Computed values

## AgCl in R3m, #160, (11-20) surface plane, 6.3 Å slab
HSE12 results
calculated Eg^dir: 3.708 eV
lab value: bulk AgCl (Fm-3m): smallest direct gap 5.15 eV (single crystal, direct transition at zone centre)

## Mn2NbHf in Fm-3m, #225, (1 1 0) surface plane, 8.7 Å slab
DFT-HSE06 results
remark: doubtful
work function φ: 4.25 eV

## In3Pt2 in P-3m1, #164, Ag_Pt, 8.33% Ag substitution
DFT (LDA) results
density of states within about 0.4 eV of the Fermi energy: 0.279 states/eV per atom

## NbW3S4Te4 in Pm
r2SCAN+rVV10 results
length of lattice vector a: 5.864 Å
lattice parameter b: 3.393 Å
c-axis lattice parameter: 13.55 Å

## Ni6HfSi4 in P-6m2, #187, V_Ni⁰ (12-fold site), 33-atom cell, chemical potentials of the pure elements
DFT-HSE06 results
remark: doubtful: it includes the strain energy of another functional's geometry
energy of formation: 1.63 eV

## InAgBaP2 in C2/m, #12
vdW-DF-C09 results
remark: doubtful: it includes the strain energy of another functional's geometry
enthalpy of formation: -0.49 eV/atom

## body-centered cubic V, Pd_V, 1 out of 32
TM results
remark: doubtful: it includes the strain energy of another functional's geometry
ΔE_sub: -0.88 eV

## Ga6PAs3Sb2 in C222, neutral O interstitial, 24-atom cell, from the pure elements
SCAN results
remark: doubtful: it includes the strain energy of another functional's geometry
energy of formation: -1.85 eV

## Al5GaN5P in Cm, #8, C_N (site 2 of 5), 1 out of 15
DFT-HSE06 results
calculated E_gap (HOMO-LUMO): 0.000 eV

## PtCoFe in I4mm, #107, (1 0 0) surface plane, 4.0 Å slab
MACE-MPA-0 (machine-learned potential) results
γ_surf: 2.19 J/m^2

## NiCo3Si8 in P4/mmm, #123
DFT-r2SCAN results
length of lattice vector a: 3.762 Å
c-axis lattice parameter: 10.66 Å

## TiZr2C2 in C2/m, #12, (0 1 0) surface plane, 4.7 Å slab
r2SCAN+SOC results
density of states within about 0.2 eV of the Fermi energy: 0.688 states/eV per atom

## TiBaH4 in R-3m, #166, (11-20) surface plane, 6.9 Å slab
HSE12s results
remark: doubtful: it includes the strain energy of another functional's geometry
γ_surf: -0.23 J/m^2

## Ga4Ti2Sc in I4/mmm, #139, (1 0 1) surface plane, 4.2 Å slab
DFT-r2SCAN results
γ_surf: 1.54 J/m^2

## BaSbAs in P3m1, #156, (11-20) surface plane, 12.0 Å slab
r2SCAN+SOC results
density of states within about 0.2 eV of the Fermi energy: 0.308 states/eV per atom

## YSi3 in I4/mmm
DFT-PBEsol results
density of states within about 0.4 eV of the Fermi energy: 0.380 states/eV per atom

## Al2CuRu in Fm-3m, #225, (1 1 0) surface plane, 4.2 Å slab
r2SCAN+SOC results
density of states within about 0.2 eV of the Fermi energy: 0.481 states/eV per atom

## Ga5InSr3Ba2 in P-6m2, #187, La_Sr (14-fold site), 1 out of 12
DFT-r2SCAN results
length of lattice vector a: 5.882 Å
c-axis lattice parameter: 10.74 Å
mean dopant-site bond length (CN = 14): 3.466 Å
per-atom volume change ΔV/V0: -0.791 %

## CoRh in I4_1/amd, #141, (1 1 0) surface plane, 9.0 Å slab
DFT-HSE06 results
magnetic moment per atom: 1.62 μB/atom

## ZnHg2S3 in Cmc2_1, #36, (1 0 0) surface plane, 18.1 Å slab
r2SCAN+D3(BJ) results
CBM depth below vacuum: 4.77 eV

## HgP2 in Pna21
DFT-HSE06 results
calculated energy gap: 1.93 eV

## Pd2ZrSr in P4/mmm, #123
DFT-PBEsol results
elastic tensor component C13: 49.02 GPa
elastic tensor component C33: 132.9 GPa
elastic tensor component C44: 24.34 GPa
ν_VRH: 0.329
isotropic aggregate VP: 4.012 km s⁻¹
transverse sound velocity vt of the polycrystalline aggregate: 2.024 km s⁻¹

## 2H-AlAgO2, Te_Al, 1 out of 8
DFT-r2SCAN results
length of lattice vector a: 2.944 Å
c-axis lattice parameter: 12.57 Å
mean dopant-site bond length (CN = 6): 2.123 Å
per-atom volume change ΔV/V0: 7.130 %

## Ta3C2 in R-3m, #166, (11-20) surface plane, 10.9 Å slab
SCAN+rVV10 results
remark: doubtful: it includes the strain energy of another functional's geometry
γ_surf: 3.80 J/m^2